First-principles data

Compound & Space group & System & Functional & Calculated band gap [eV] \\
\hline
Cl6Tl2W(110) surface & Fm-3m & 7.1 Å thick film & DFT (PBE) & 0.00 \\